Simulation summary

According to EAM (force field), WAu3 (Pmmn) (+0.75% axial strain in the [010] direction) has a strain energy per atom of 0.255 meV/atom and a uniaxial normal stress (compression negative) of 0.612 GPa.

At the rigid-ion Morse (force field) level, titanium orthosilicate (Pmmm) (-3% biaxial strain in (001), no Poisson relaxation) shows a strain energy per atom of 38.79 meV/atom and an average in-plane stress (tensile positive) of -23.77 GPa.

At the DFT-PBEsol level, YAlGeO5 (Pbam) (sheared by +2.25% between the [100] and [001] axes) shows a strain energy per atom of 1.783 meV/atom and a stress in shear of 2.406 GPa.

At the PET-OMAD-S (machine-learned potential) level, C15 ScNi2 (uniaxial [001] strain of +2%, laterally clamped) shows a strain energy per atom of 3.389 meV/atom and a uniaxial normal stress (compression negative) of 4.043 GPa.